Simulation summary

Cu on Y's site in cubic Y2O3 in Ia-3 (charge -2, on the Y site with 6 O at 2.25 to 2.33 Å, atom: Y with 6 O at 2.15 to 2.36 Å, 3.5 Å from the defect) was studied in r2SCAN meta-GGA, where its ground-state Bader charge of Y equals 2.20 e and its Bader charge difference Δq of Y (defective minus pristine crystal) equals -0.01 e.